We ran DFT-r2SCAN on a (10$\bar{1}$1)-oriented HfTi$_{6}$Sn$_{4}$ surface (R$\bar{3}$m) (4.8 Å film) and found that its density of states within about 0.2 eV of the Fermi level is 0.772 states/eV per atom.
We ran DFT-PBEsol on a (110)-oriented NbAu$_{4}$Ag surface (P4/mmm) (6.1 Å film) and found that its density of states within about 0.2 eV of the Fermi level is 0.620 states/eV per atom.